Computed values

ZnCu2RuY4 [No. 166]
functional: r²SCAN
first-neighbor distance r(Y–Ru): 2.89 Å
first-neighbor distance r(Y–Cu): 2.96 Å
first-neighbor distance r(Y–Zn): 3.05 Å

GaInAg2S4 [No. 82]
functional: r²SCAN
occupation n_4d per Ag atom: 9.8
mean energy of the filled silver 4d states measured from the valence band edge: -2.88 eV
occupation n_5s per In atom: 0.9
mean energy of the filled indium 5s states measured from the valence band edge: -6.68 eV
occupation n_5p per In atom: 1.5
occupation n_4s per Ga atom: 1.0

Re2VO9 [No. 36]
functional: r2SCAN+U+rVV10 shifted to the HSE06 gap
refractive index n along [100] at λ = 589 nm: 2.13
refractive index at 589 nm for light polarized along b: 2.10
c-axis refractive index at 589 nm: 2.12

PaLa2Li3Se6 [No. 12]
functional: r2SCAN+rVV10
electronic density of states N(E_F) with SO coupling: 0.53 per eV per atom

In2ZnY3 [No. 123]
functional: r²SCAN
real part of the dielectric function at 633 nm: -0.07
ε_2 at 633 nm: 28

NiMn3Mo2 [No. 194]
functional: r²SCAN
highest spin moment in any atom-centred sphere: 2.99 μB
E(best non-AM order) − E(best AM order): -43 meV per magnetic atom

Cs2KNp2S7 [I4/mmm]
functional: r2SCAN+rVV10
E_f: -1.44 eV/atom

PuRbTe4 [No. 125]
functional: r2SCAN+rVV10
average electron effective mass: 5.70 m_e

GaFe2 [No. 62]
functional: r²SCAN
net magnetization: 1.67 μB per atom

Ca3ZrRh4 [P4/mmm]
functional: r²SCAN
mean atomic volume: 19.1 Å³ per atom

C16H12ClNO2S [No. 9]
functional: r2SCAN+rVV10
average Bader charge of C: 0.15 e
average Bader charge of H: 0.11 e
average Bader charge of O: -1.17 e
average Bader charge of N: -1.29 e
average Bader charge of S: 0.20 e
average Bader charge of Cl: -0.23 e

Zr2HfN3 [No. 164]
functional: r²SCAN
resistivity × MFP, worst axis: 8.28 ×10⁻¹⁶ Ω m²

La2CuPtO6 [P21/c]
functional: r2SCAN+U
first-neighbor distance r(Cu–O): 1.95 Å
first-neighbor distance r(Pt–O): 2.03 Å
first-neighbor distance r(La–O): 2.42 Å

Pa2O2Se2S [R-3m]
functional: r2SCAN+rVV10 shifted to the HSE06 gap
RI (long-wavelength limit): 3.25
ion-clamped dielectric constant: 10.6
n at 589 nm: 4.11
birefringence in the long-wavelength limit: 0.068
Δn(589 nm): 0.342
direct optical absorption onset E_onset at 1 μm⁻¹: 1.36 eV

CuCo2Hf3 [No. 65]
functional: r²SCAN
imaginary part of the dielectric constant due to interband transitions at 0.5 eV: 36
imaginary part of the dielectric constant due to interband transitions at 0.75 eV: 36
imaginary part of the dielectric constant due to interband transitions at 1 eV: 28
imaginary part of the dielectric constant due to interband transitions at 1.25 eV: 19
imaginary part of the dielectric constant due to interband transitions at 1.5 eV: 15
imaginary part of the dielectric constant due to interband transitions at 2 eV: 15

Ga2La4P [No. 12]
functional: r²SCAN
occupation n_5d per La atom: 2.0
centre of gravity of the occupied La 5d states with respect to the Fermi energy: -1.57 eV
occupation n_4f per La atom: 0.1
centre of gravity of the occupied La 4f states with respect to the Fermi energy: -1.26 eV
occupation n_4s per Ga atom: 1.2
centre of gravity of the occupied Ga 4s states with respect to the Fermi energy: -5.70 eV